First-principles data

triclinic Sn2Si4C3Ge3 (P1, No. 1), neutral missing carbon atom (v(C)) (next to 3 Si), supercell size: 24 atoms, reference: pure elements / vdW-DF2 (remark: doubtful: it includes the strain energy of another functional's geometry) / defect formation enthalpy ΔH_f: -1.45 eV
rhombohedral bismuth selenide Bi3Se4 (R-3m, No. 166), gallium atom occupying a bismuth lattice site (Ga(Bi)) (site 2 of 2), 1-in-12 replacement / vdW-DF3-opt1 (remark: doubtful: it includes the strain energy of another functional's geometry) / ΔE_sub: -0.47 eV
orthorhombic Co-Pt-Ni compound Co2PtNi4 (Imm2, No. 44) / EAM (force field) / B_0: 186 GPa
SrYPd2 (Pm) / MS0 (remark: doubtful: it includes the strain energy of another functional's geometry) / energy of mixing ΔE_mix (reference states: YPd and SrPd, both in space group Cmcm): 66.76 meV/atom
vanadium nitride V4N3, thin (100)-oriented layer, ~8 Å thick, outermost V replaced by Nb / optB88-vdW / work function: 4.18 eV
triclinic Zn2GeSi2O8 (P-1, No. 2), neutral missing oxygen atom (v(O)) (site 2 of 4), 26-site supercell / r2SCAN / calculated largest gap near E_F: 3.454 eV / calculated gap between the highest occupied and lowest unoccupied levels: 3.454 eV
triclinic Hf4NO (P-1, No. 2), neutral boron interstitial (B(i)), 36-site supercell / r2SCAN / DOS near E_F (about ±0.4 eV): 0.409 states/eV per atom
monoclinic ordered In0.5Al0.5P0.5Sb0.5 (Cm, No. 8), neutral missing aluminum atom (v(Al)) (site 3 of 4), supercell size: 32 atoms, reference: pure elements / PBEsol / defect formation enthalpy ΔH_f: 2.32 eV
K2NiPbN6O12 (Fm-3), P substituting for N, 1 in 12 / HSE06 / a: 10.76 Å / average bond length at the dopant site (2 nearest neighbors): 1.490 Å / change in average atomic volume: 2.298 %
Pb3SeSTe (C2/c) / rMS-RPBEl / calculated energy band gap: 0.41 eV
cubic yttrium aluminum nitride Y3AlN (Pm-3m, No. 221), germanium atom occupying an aluminum lattice site (Ge(Al)), 1-in-7 replacement / PBEsol / DOS near E_F (about ±0.4 eV): 0.396 states/eV per atom
stannite Cu2HgGeS4 (I-42m, No. 121), vanadium atom occupying a mercury lattice site, 1-in-5 replacement / SOGGA (remark: doubtful) / calculated largest gap near E_F: 0.248 eV; vs experimental value: undoped Cu2HgGeS4 (high-temperature orthorhombic, Pmn21): band gap = 1.6 eV
tetragonal lithium gallium oxide LiGaO2 (110) (I-42d, No. 122), 6.3 Å thick film / HISS (remark: doubtful: it includes the strain energy of another functional's geometry) / surface formation energy: 1.42 J/m²
rhombohedral scandium iridium silicide Sc4Ir2Si (11-20) (R-3m, No. 166), 11.3 Å thick film / PBEsol / work function: 3.65 eV
Ca8Zn6CdIn (Cmmm) / WC / DOS near E_F (about ±0.4 eV): 0.630 states/eV per atom
K2TiWN4 (I-4), neutral K vacancy (site 1 of 2), 40-atom cell, from the pure elements / r²SCAN+D3(BJ)-ATM / defect formation enthalpy ΔH_f: 3.29 eV